Relaxed structures from a DFT study of Si on C's site near the interface of SiO2 on 4H-SiC(1-100)

They can include metastable forms and reference structures, such as a clean host or a free molecule. Learned potentials proposed many of the starting structures, and made any amorphous part.

A periodic cell (C79H4O69Si113), relaxed in r2SCAN:
265
Lattice="12.3112 0 0 0 10.0772 0 -0.1149 0.7693 25.09" pbc="T T T"
C 4.63 7.209 0.148
H 3.063 10.046 0.149
Si 7.647 5.184 0.183
Si 4.558 5.297 0.166
C 7.784 7.088 0.187
C 1.517 7.204 0.226
Si 10.777 5.161 0.334
Si 1.507 5.314 0.304
C 10.766 7.052 0.35
C 6.103 4.593 1.047
Si 6.194 7.79 1.037
Si 0.012 2.672 1.144
Si 6.127 2.708 1.12
Si 3.057 2.802 1.111
C 9.181 4.559 1.115
Si 3.083 7.783 1.116
C 6.202 9.673 1.135
Si 9.214 2.715 1.209
C 0.016 4.557 1.161
C 3.063 4.695 1.173
Si -0.006 7.781 1.162
Si 9.24 7.777 1.176
C 3.073 9.652 1.174
C 9.223 9.672 1.155
C 12.262 9.659 1.172
Si 1.528 0.215 2.018
Si 4.628 0.223 1.992
C 1.556 2.108 2.014
C 4.584 2.12 1.986
Si 7.698 0.207 2.069
Si 10.751 0.206 2.075
C 7.665 2.103 2.053
C 10.772 2.101 2.057
C 6.186 7.133 2.832
Si -0.001 5.221 2.934
Si 6.142 5.234 2.865
Si 9.21 5.23 2.901
Si 3.075 5.27 2.935
C 0 7.122 2.921
C 9.236 7.126 2.925
C 3.084 7.158 2.901
Si 4.643 7.771 3.749
Si 1.542 2.727 3.799
Si 4.605 2.728 3.778
Si 7.684 2.722 3.815
Si 10.77 2.723 3.82
C 1.538 4.617 3.828
C 4.615 4.617 3.791
C 7.677 4.611 3.791
C 10.755 4.61 3.804
Si 1.54 7.768 3.8
Si 7.699 7.752 3.796
Si 10.772 7.751 3.812
C 7.705 9.64 3.826
C 10.764 9.64 3.83
C 1.53 9.657 3.795
C 4.637 9.659 3.766
Si -0.005 0.206 4.695
Si 3.091 0.205 4.651
Si 6.161 0.203 4.682
Si 9.238 0.197 4.72
C -0.002 2.104 4.694
C 3.077 2.101 4.674
C 6.145 2.097 4.675
C 9.232 2.095 4.709
C 4.645 7.139 5.527
Si 1.53 5.246 5.604
Si 4.62 5.244 5.567
Si 7.692 5.24 5.578
Si 10.763 5.244 5.585
C 1.538 7.141 5.583
C 7.706 7.132 5.576
C 10.766 7.133 5.579
Si 3.076 2.731 6.445
Si 6.156 2.717 6.446
Si 3.11 7.759 6.417
Si 6.168 7.758 6.448
C 3.1 9.65 6.413
Si -0.009 2.733 6.47
Si 9.241 2.718 6.488
C -0.021 4.619 6.492
C 3.079 4.615 6.48
C 6.149 4.604 6.453
C 9.235 4.608 6.481
Si -0.019 7.764 6.466
Si 9.243 7.755 6.487
C 6.171 9.645 6.453
C 9.25 9.644 6.494
C 0 9.654 6.468
Si 1.566 0.238 7.281
C 1.531 2.12 7.322
C 4.617 2.093 7.309
C 7.695 2.089 7.347
Si 4.628 10.273 7.316
C 10.783 2.104 7.401
Si 7.707 10.271 7.357
Si 10.786 10.277 7.394
Si 6.148 5.233 8.222
C -0.033 7.14 8.244
C 3.131 7.118 8.185
C 6.175 7.124 8.218
Si -0.029 5.246 8.284
Si 3.071 5.229 8.274
Si 9.239 5.233 8.27
C 9.248 7.125 8.275
Si 1.584 7.832 8.928
C 1.602 9.699 9.005
Si 1.514 2.686 9.12
Si 4.622 2.716 9.065
Si 7.694 2.711 9.119
C 7.679 4.595 9.092
Si 4.653 7.739 9.115
Si 7.698 7.75 9.131
C 4.647 9.621 9.08
C 7.717 9.637 9.129
Si 10.787 2.707 9.205
C 1.497 4.59 9.164
C 4.627 4.605 9.156
C 10.757 4.623 9.243
Si 10.758 7.756 9.23
C 10.788 9.634 9.187
C 3.09 2.058 9.903
C 6.135 2.079 9.951
C 9.223 2.085 10.034
Si 0.088 10.176 10.001
Si 3.134 10.234 9.973
Si 6.164 10.271 9.971
C 0.022 2.029 10.115
Si 9.237 10.284 10.065
Si 7.654 5.213 10.843
C 4.73 7.104 10.9
C 7.653 7.107 10.907
Si 1.39 5.143 10.984
Si 4.65 5.221 10.97
Si 10.711 5.269 11.082
C 10.636 7.187 11.09
Si 1.377 7.457 11.088
C 0.515 9.147 11.542
Si 3.049 2.695 11.607
Si 6.08 2.697 11.702
C 6.149 9.681 11.732
Si 9.226 2.639 11.828
C 9.121 4.531 11.806
C 3.028 4.6 11.759
C 6.207 4.555 11.849
Si 6.194 7.806 11.805
C 3.265 9.621 11.795
C 9.094 9.697 11.837
Si -0.033 2.625 11.944
Si 3.374 7.757 11.937
Si 9.051 7.816 11.865
C 12.21 4.537 11.996
Si 11.563 8.206 12.428
C 1.621 1.965 12.611
C 4.542 2.132 12.595
C 7.593 2.118 12.643
Si 1.704 10.11 12.607
C 10.738 1.912 12.75
Si 4.682 10.344 12.657
Si 7.584 10.341 12.666
Si 10.459 10.117 13.113
O 8.68 4.96 13.159
O 3.572 6.892 13.351
O 6.354 7.504 13.441
Si 7.136 4.454 13.52
Si 3.037 5.352 13.472
O 12.113 7.061 13.459
O 8.907 7.583 13.52
Si 0.056 5.458 13.648
H 10.74 2.357 13.757
O 2.108 2.429 13.926
O 7.3 2.845 13.891
Si 3.743 2.742 14.129
O 1.713 9.606 14.149
H 4.711 9.88 14.061
O 1.58 5.336 14.162
O 7.53 9.735 14.189
O 3.961 4.356 14.372
Si 7.588 8.109 14.357
O 11.397 4.953 14.838
O 6.589 5.132 14.844
O 10.404 10.095 14.766
O 4.151 2.027 15.494
Si 1.675 8.991 15.641
O 2.65 7.691 15.79
O 7.603 7.82 15.948
O 0.115 8.627 15.906
Si 11.039 9.447 16.116
Si 11.285 4.59 16.408
Si 6.046 5.133 16.364
O 5.005 6.381 16.433
O 10.99 2.994 16.504
O 2.219 10.108 16.695
Si 3.902 7.483 16.823
O 9.931 8.521 16.796
Si 4.144 2.802 16.917
O 5.427 3.755 16.938
O 4.539 8.989 17.049
O 2.899 3.818 17.113
O 10.059 5.371 17.103
O 0.389 4.861 17.187
O 7.369 5.204 17.241
O 11.405 10.593 17.178
Si 8.424 8.28 17.312
Si 11.652 2.015 17.611
Si 3.519 10.124 17.683
O 0.911 2.359 17.776
O 4.125 1.533 17.93
Si 1.489 3.872 17.881
Si 8.727 5.459 18.029
O 7.716 9.59 18.011
O 3.233 7.05 18.239
O 8.55 7.053 18.398
O 11.013 2.322 19.05
O 3.108 9.559 19.147
O 8.826 4.31 19.18
O 1.756 4.287 19.414
Si 8.002 10.187 19.53
Si 3.316 7.997 19.554
O 9.588 9.81 19.611
O 7.861 1.762 19.821
O 4.811 7.809 20.128
O 11.708 8.184 20.339
Si 8.518 3.219 20.37
O 2.094 7.586 20.499
O 7.021 9.303 20.519
Si 11.248 2.21 20.646
Si 10.676 9.394 20.732
Si 1.183 4.348 20.923
O 11.528 0.664 21.054
O 0.372 5.752 21.082
Si 0.608 7.357 21.08
Si 6.1 8.054 21.069
O 9.842 2.777 21.209
O 0.163 3.115 21.17
O 6.908 6.653 21.226
O 7.731 4.165 21.465
O 2.458 4.168 21.941
O 9.676 8.979 21.923
Si 7.782 5.644 22.161
O 9.226 6.427 22.329
O 5.485 8.311 22.533
O 0.616 7.925 22.579
Si 9.374 7.894 23.047
O 2.953 8.983 23.103
Si 2.771 4.528 23.485
Si 1.424 8.814 23.637
Si 4.488 8.938 23.609
O 4.123 5.436 23.745
O 7.311 5.483 23.716
O 0.798 10.332 23.671
O 4.998 10.501 23.714
O 7.676 0.919 23.831
O 10.523 0.892 23.866
O 1.485 5.443 23.895
O 8.001 8.253 23.882
H 10.719 5.509 24.014
O 10.653 8.135 24.021
Si 6.201 1.131 24.53
Si 12.009 1.062 24.547
Si 9.098 1.226 24.577
O 2.885 3.277 24.555
O 5.988 2.741 24.729
O -0.069 2.681 24.751
O 9.107 2.848 24.796

A periodic cell (C79H4O69Si113, charge +1, net moment 1 μB), relaxed in r2SCAN:
265
Lattice="12.3112 0 0 0 10.0772 0 -0.1149 0.7693 25.09" pbc="T T T"
C 4.613 7.201 0.146
Si 7.63 5.173 0.178
Si 4.54 5.288 0.166
C 7.767 7.078 0.191
C 1.5 7.192 0.23
H 3.045 10.041 0.165
Si 10.759 5.152 0.338
Si 1.49 5.303 0.304
C 10.749 7.044 0.36
C 6.084 4.586 1.049
Si 6.172 7.783 1.039
Si 6.105 2.702 1.128
Si 12.304 2.662 1.149
Si 3.038 2.793 1.118
C 9.162 4.551 1.121
Si 3.065 7.774 1.116
Si 9.193 2.707 1.216
C -0.001 4.547 1.168
C 3.045 4.686 1.179
Si 9.219 7.769 1.182
Si 12.289 7.771 1.167
C 3.052 9.642 1.189
C 12.242 9.65 1.184
C 6.176 9.666 1.15
C 9.2 9.664 1.168
Si 1.507 0.206 2.028
Si 4.603 0.215 2.009
C 1.536 2.099 2.026
C 4.562 2.112 2
Si 7.673 0.201 2.078
Si 10.73 0.198 2.082
C 7.642 2.097 2.063
C 10.751 2.092 2.065
C 6.159 7.128 2.84
Si 6.119 5.228 2.864
Si 9.188 5.223 2.902
Si 12.29 5.213 2.936
Si 3.054 5.263 2.937
C 9.211 7.12 2.934
C 12.291 7.114 2.93
C 3.062 7.151 2.908
Si 1.52 2.719 3.805
Si 4.581 2.721 3.788
Si 7.659 2.718 3.82
Si 10.747 2.715 3.823
C 1.519 4.608 3.834
C 4.594 4.611 3.799
C 7.652 4.606 3.796
C 10.735 4.602 3.809
Si 7.671 7.748 3.797
Si 10.749 7.745 3.812
Si 1.52 7.759 3.803
Si 4.616 7.765 3.76
C 1.507 9.647 3.813
C 7.676 9.636 3.84
C 10.741 9.633 3.844
C 4.604 9.653 3.796
Si 3.057 0.198 4.682
Si 6.132 0.2 4.698
Si 9.21 0.195 4.724
Si 12.284 0.198 4.705
C 3.053 2.092 4.693
C 6.119 2.093 4.69
C 9.207 2.092 4.715
C 12.287 2.094 4.704
C 4.615 7.135 5.548
Si 1.511 5.237 5.602
Si 4.599 5.239 5.568
Si 7.665 5.239 5.575
Si 10.739 5.236 5.582
C 1.516 7.133 5.593
C 7.673 7.131 5.581
C 10.74 7.127 5.585
Si 3.08 7.753 6.436
Si 3.054 2.718 6.458
Si 6.13 2.717 6.454
Si 9.212 2.719 6.486
Si 12.276 2.72 6.471
C 3.059 4.606 6.487
C 6.126 4.605 6.462
C 9.209 4.608 6.48
C 12.273 4.607 6.492
Si 6.14 7.758 6.46
Si 9.21 7.757 6.476
Si 12.267 7.753 6.457
C -0.03 9.642 6.49
C 3.054 9.642 6.471
C 6.136 9.645 6.479
C 9.217 9.646 6.502
C 1.502 2.091 7.342
C 4.592 2.091 7.333
Si 1.51 10.287 7.345
Si 4.595 10.272 7.349
C 7.667 2.095 7.358
C 10.755 2.103 7.401
Si 7.676 10.278 7.368
Si 10.753 10.28 7.393
Si 6.129 5.239 8.226
C 3.091 7.125 8.221
C 6.148 7.131 8.237
C 12.25 7.128 8.241
Si 3.068 5.226 8.267
Si 9.209 5.245 8.255
Si 12.26 5.23 8.27
C 9.214 7.137 8.26
Si 1.516 7.808 8.953
Si 1.493 2.66 9.116
Si 4.6 2.715 9.084
Si 7.665 2.724 9.123
C 1.498 4.556 9.131
C 7.659 4.612 9.1
Si 4.632 7.746 9.139
Si 7.679 7.765 9.139
C 4.603 9.625 9.128
C 1.503 9.68 9.149
C 7.684 9.65 9.149
Si 10.749 2.728 9.188
C 4.613 4.61 9.173
C 10.732 4.626 9.217
Si 10.724 7.766 9.184
C 10.755 9.65 9.186
C 3.062 2.048 9.933
C 6.112 2.087 9.974
C 9.197 2.1 10.031
Si 3.08 10.224 10.023
Si 6.136 10.281 10.001
C -0.018 2.103 10.124
Si -0.041 10.274 10.107
Si 9.214 10.294 10.059
Si 7.65 5.252 10.845
Si 1.5 4.961 10.934
C 4.748 7.121 10.932
C 7.688 7.149 10.923
Si 4.678 5.224 10.987
Si 10.703 5.276 11.022
C 10.631 7.17 11.003
Si 1.518 7.205 11.081
Si 3.065 2.665 11.644
Si 6.077 2.696 11.729
Si 9.194 2.713 11.8
C 3.084 4.564 11.792
C 9.116 4.583 11.785
Si 6.232 7.821 11.829
C 3.111 9.609 11.846
C 6.151 9.695 11.773
Si -0.034 2.73 11.95
C 6.218 4.563 11.869
Si 9.127 7.843 11.883
C 9.213 9.725 11.86
C 12.245 4.641 11.955
Si 3.415 7.749 12.007
Si 11.989 7.857 12.037
C 12.234 9.702 11.955
C 4.535 2.109 12.64
C 1.609 2.056 12.671
C 7.604 2.136 12.651
Si 1.564 10.221 12.738
Si 4.639 10.315 12.698
Si 7.649 10.352 12.699
C 10.701 2.145 12.757
Si 10.714 10.365 12.858
O 8.701 4.973 13.155
O 3.639 6.885 13.39
Si 7.16 4.474 13.542
Si 3.054 5.361 13.502
O 11.891 7.084 13.479
O 6.404 7.512 13.454
O 8.963 7.591 13.515
Si 0.033 5.518 13.655
H 10.632 2.58 13.763
O 7.319 2.86 13.899
O 2.097 2.559 13.964
O 1.575 5.464 14.124
H 4.666 9.823 14.091
Si 3.747 2.766 14.177
O 7.603 9.74 14.212
O 1.737 9.693 14.252
O 3.975 4.38 14.407
Si 7.652 8.108 14.362
O 10.804 9.882 14.418
O 11.428 4.909 14.819
O 6.633 5.141 14.876
O 4.164 2.032 15.524
Si 1.752 8.986 15.712
O 2.776 7.725 15.773
O 7.625 7.805 15.945
Si 11.171 9.398 15.937
O 0.222 8.508 15.963
Si 11.323 4.603 16.406
Si 6.1 5.146 16.405
O 10.989 3.026 16.52
O 5.062 6.39 16.482
O 9.935 8.63 16.593
O 2.27 10.087 16.788
O 11.504 0.555 16.901
O 5.482 3.753 16.946
Si 3.976 7.507 16.863
Si 4.191 2.809 16.953
O 2.948 3.83 17.124
O 10.107 5.419 17.067
O 4.612 9.008 17.119
O 0.437 4.878 17.158
O 7.413 5.24 17.291
Si 8.492 8.327 17.259
Si 11.693 1.988 17.542
O 0.938 2.379 17.743
Si 3.581 10.129 17.762
Si 1.524 3.886 17.87
O 4.176 1.549 17.973
Si 8.799 5.504 18.026
O 7.774 9.621 17.968
O 3.237 7.081 18.243
O 8.676 7.115 18.353
O 11.041 2.142 18.997
O 8.915 4.343 19.168
O 3.172 9.57 19.226
O 1.788 4.306 19.4
Si 8.029 10.194 19.504
Si 3.331 7.989 19.588
O 9.607 9.783 19.606
O 7.902 1.774 19.787
O 4.825 7.758 20.148
Si 8.567 3.231 20.337
O 11.698 8.143 20.344
O 2.091 7.569 20.505
O 7.022 9.306 20.472
Si 11.281 2.147 20.599
Si 10.677 9.36 20.741
Si 1.197 4.325 20.904
O 0.2 3.065 21.085
O 0.375 5.72 21.085
Si 0.604 7.326 21.085
Si 6.119 8.059 21.066
O 11.539 10.696 21.081
O 9.896 2.772 21.152
O 6.943 6.668 21.235
O 7.776 4.168 21.439
O 2.452 4.142 21.945
O 9.66 8.964 21.926
Si 7.802 5.636 22.159
O 9.244 6.412 22.354
O 5.498 8.338 22.527
O 0.605 7.902 22.583
Si 9.37 7.886 23.057
O 2.939 8.965 23.102
Si 2.757 4.51 23.488
Si 1.41 8.8 23.635
Si 4.477 8.934 23.602
O 7.307 5.466 23.71
O 0.781 10.316 23.681
O 4.967 10.5 23.73
O 7.651 0.907 23.848
O 4.107 5.422 23.75
O 10.501 0.88 23.88
O 1.47 5.426 23.9
O 7.995 8.245 23.89
H 10.706 5.497 24.022
O 10.646 8.136 24.035
Si 6.175 1.126 24.541
Si 11.99 1.049 24.552
Si 9.075 1.216 24.586
O 2.869 3.265 24.566
O 5.964 2.736 24.741
O -0.086 2.668 24.76
O 9.084 2.838 24.805

A periodic cell (C79H4O69Si113, charge +1, net moment 1 μB), relaxed in r2SCAN:
265
Lattice="12.3112 0 0 0 10.0772 0 -0.1149 0.7693 25.09" pbc="T T T"
C 4.622 7.211 0.144
Si 7.639 5.184 0.18
Si 4.551 5.299 0.163
C 7.776 7.088 0.186
C 1.51 7.204 0.224
H 3.056 10.049 0.15
Si 10.77 5.163 0.332
Si 1.501 5.315 0.3
C 10.758 7.054 0.35
C 6.094 4.595 1.047
Si 6.184 7.792 1.033
Si 0.005 2.674 1.141
Si 6.118 2.711 1.119
Si 3.049 2.804 1.112
C 9.173 4.561 1.115
Si 3.075 7.785 1.111
C 6.192 9.675 1.136
Si 9.206 2.717 1.207
C 0.009 4.559 1.161
C 3.055 4.697 1.174
Si 9.231 7.779 1.173
Si 12.299 7.782 1.158
C 3.065 9.654 1.176
C 9.214 9.674 1.155
C 12.254 9.661 1.172
Si 1.519 0.218 2.015
Si 4.618 0.226 1.991
C 1.548 2.11 2.016
C 4.575 2.123 1.989
Si 7.688 0.21 2.065
Si 10.743 0.209 2.07
C 7.655 2.106 2.053
C 10.763 2.103 2.056
C 6.173 7.137 2.834
Si -0.01 5.224 2.93
Si 6.131 5.237 2.861
Si 9.2 5.233 2.897
Si 3.065 5.274 2.932
C -0.009 7.125 2.921
C 9.224 7.129 2.925
C 3.074 7.162 2.901
Si 4.63 7.775 3.749
Si 1.533 2.731 3.796
Si 4.594 2.732 3.777
Si 7.673 2.726 3.811
Si 10.761 2.726 3.815
C 1.529 4.62 3.829
C 4.605 4.622 3.794
C 7.666 4.614 3.791
C 10.746 4.612 3.803
Si 1.531 7.772 3.795
Si 7.686 7.755 3.79
Si 10.761 7.754 3.804
C 7.693 9.643 3.827
C 10.755 9.643 3.83
C 1.521 9.66 3.797
C 4.624 9.663 3.772
Si -0.014 0.21 4.69
Si 3.079 0.21 4.654
Si 6.149 0.208 4.68
Si 9.226 0.201 4.713
C -0.012 2.107 4.695
C 3.067 2.106 4.679
C 6.134 2.101 4.678
C 9.222 2.099 4.707
C 4.628 7.145 5.536
Si 4.607 5.25 5.564
Si 7.678 5.244 5.571
Si 10.751 5.247 5.578
Si 1.52 5.25 5.599
C 1.527 7.146 5.585
C 7.689 7.136 5.575
C 10.754 7.137 5.578
Si 3.066 2.739 6.445
Si 6.143 2.723 6.442
Si 3.093 7.766 6.423
Si 6.153 7.764 6.446
C 3.085 9.657 6.427
Si -0.02 2.738 6.464
Si 9.228 2.722 6.479
C 3.067 4.623 6.486
C 6.136 4.61 6.454
C 9.223 4.612 6.477
C 12.28 4.623 6.491
Si -0.03 7.768 6.455
Si 9.227 7.759 6.474
C 9.238 9.647 6.493
C -0.009 9.658 6.471
C 6.157 9.651 6.458
Si 1.552 0.246 7.288
C 1.519 2.127 7.329
C 4.605 2.101 7.316
C 7.683 2.093 7.346
Si 4.616 10.282 7.32
C 10.771 2.106 7.396
Si 7.694 10.278 7.35
Si 10.775 10.282 7.379
Si 6.133 5.239 8.218
C 3.105 7.13 8.209
C 6.156 7.131 8.222
C 12.263 7.142 8.24
Si 3.06 5.238 8.275
Si 9.222 5.235 8.257
Si 12.271 5.247 8.274
C 9.229 7.129 8.266
Si 1.55 7.845 8.938
C 1.583 9.71 9.031
Si 1.507 2.696 9.118
Si 4.611 2.726 9.067
Si 7.677 2.717 9.111
C 7.666 4.6 9.089
Si 4.638 7.751 9.121
Si 7.681 7.755 9.122
C 4.635 9.632 9.093
C 7.706 9.642 9.132
Si 10.772 2.711 9.189
C 1.484 4.601 9.168
C 4.615 4.616 9.164
C 10.743 4.62 9.23
Si 10.739 7.757 9.192
C 10.781 9.636 9.182
C 3.078 2.071 9.915
C 6.124 2.087 9.957
C 9.212 2.086 10.027
Si 0.064 10.209 9.994
Si 3.125 10.251 9.984
Si 6.156 10.282 9.974
Si 9.232 10.287 10.039
C 0.008 2.046 10.116
Si 7.638 5.215 10.835
C 4.71 7.12 10.911
C 7.638 7.112 10.902
Si 1.39 5.134 10.983
Si 4.641 5.233 10.975
C 10.611 7.154 11.043
Si 10.697 5.242 11.053
Si 1.368 7.461 11.111
Si 3.046 2.708 11.619
C 0.457 9.228 11.612
Si 6.072 2.706 11.707
C 6.159 9.691 11.742
Si 9.205 2.656 11.807
C 9.108 4.537 11.796
C 3.021 4.616 11.771
Si 6.186 7.814 11.814
C 3.253 9.642 11.817
C 9.129 9.679 11.83
Si -0.03 2.648 11.936
C 6.201 4.564 11.855
Si 9.036 7.795 11.857
C 12.201 4.551 11.989
Si 3.368 7.783 11.965
Si 11.572 8.068 12.328
C 1.615 1.991 12.636
C 7.592 2.122 12.643
C 4.535 2.15 12.611
C 10.728 1.951 12.738
Si 1.713 10.146 12.666
Si 7.596 10.345 12.682
Si 4.686 10.364 12.674
Si 10.483 10.192 13.028
O 8.683 4.966 13.15
O 3.577 6.91 13.361
O 6.368 7.518 13.446
Si 7.14 4.461 13.525
Si 3.03 5.375 13.485
O 11.992 7.042 13.499
O 8.924 7.576 13.508
Si 0.029 5.439 13.659
H 10.729 2.377 13.755
O 2.097 2.475 13.941
O 7.315 2.85 13.889
O 1.561 5.395 14.146
H 4.725 9.893 14.076
Si 3.739 2.767 14.151
O 1.722 9.609 14.188
O 7.586 9.734 14.198
O 3.947 4.382 14.388
Si 7.61 8.102 14.363
O 10.636 9.952 14.627
O 11.395 4.893 14.836
O 6.595 5.135 14.848
O 4.158 2.037 15.5
Si 1.741 8.965 15.678
O 2.74 7.687 15.783
O 7.619 7.807 15.947
O 0.198 8.537 15.96
Si 11.132 9.38 16.088
Si 11.309 4.563 16.421
Si 6.087 5.124 16.385
O 11.001 2.974 16.518
O 5.058 6.374 16.478
O 9.941 8.536 16.717
O 2.27 10.09 16.722
Si 4.178 2.795 16.937
O 5.467 3.74 16.941
Si 3.958 7.479 16.857
O 2.935 3.811 17.132
O 10.105 5.373 17.111
O 4.592 8.983 17.091
O 11.463 10.58 17.088
O 0.426 4.842 17.166
O 7.425 5.188 17.233
Si 8.454 8.282 17.302
Si 11.684 1.984 17.602
Si 3.566 10.114 17.721
O 0.939 2.346 17.771
O 4.171 1.525 17.944
Si 1.516 3.86 17.886
Si 8.772 5.456 18.037
O 7.748 9.59 17.993
O 3.24 7.053 18.247
O 8.6 7.057 18.382
O 11.034 2.241 19.042
O 8.866 4.307 19.185
O 3.136 9.555 19.178
O 1.766 4.285 19.415
Si 8.02 10.18 19.524
Si 3.324 7.986 19.575
O 9.605 9.791 19.602
O 7.883 1.755 19.812
O 4.819 7.783 20.139
O 11.704 8.157 20.337
Si 8.54 3.21 20.369
O 2.092 7.572 20.503
O 7.028 9.292 20.497
Si 11.266 2.175 20.643
Si 10.68 9.371 20.736
Si 1.189 4.333 20.924
O 0.181 3.088 21.149
O 0.372 5.733 21.088
Si 0.605 7.338 21.084
Si 6.111 8.048 21.071
O 11.539 10.711 21.07
O 9.865 2.761 21.197
O 6.921 6.649 21.229
O 7.751 4.157 21.461
O 2.461 4.157 21.944
O 9.665 8.969 21.919
Si 7.79 5.635 22.163
O 9.232 6.417 22.341
O 5.494 8.321 22.532
O 0.609 7.918 22.579
Si 9.37 7.889 23.049
O 2.948 8.977 23.096
Si 2.769 4.524 23.486
Si 1.419 8.813 23.631
Si 4.484 8.94 23.602
O 4.119 5.434 23.746
O 7.308 5.474 23.715
O 0.793 10.33 23.671
O 4.986 10.504 23.714
O 7.666 0.919 23.832
O 10.515 0.892 23.866
O 1.481 5.439 23.894
O 7.995 8.251 23.882
H 10.714 5.507 24.015
O 10.648 8.139 24.023
Si 6.191 1.134 24.528
Si 12.003 1.062 24.543
Si 9.089 1.228 24.574
O 2.881 3.276 24.56
O 5.978 2.744 24.73
O -0.075 2.681 24.751
O 9.098 2.849 24.796
